| crystal | system | method | remark | volume of migration, defined as +∂Em/∂p [Å³] | dE_m/dε for in-plane biaxial strain, (001) plane (ε > 0 in tension, min. over orientations) [meV/%] | highest slope of migration energy vs. tensile biaxial strain in the (001) plane among hop orientations [meV/%] | smallest signed change in migration barrier per unit tensile strain over all orientations, uniaxial stress along [110] [meV/%] | max. dE_m/dε over orientations (uniaxial stress ∥ [110], tensile ε > 0) [meV/%] |
|---|---|---|---|---|---|---|---|---|
| c-diindium trioxide | beryllium–vacancy pair moving on the indium sublattice, path: the lowest for long-range travel, charge -4 | PBEsol | the pair may not be bound; a rival form or path lies close; not checked against measurements | 0.6 | -59 | 98 | -73 | 40 |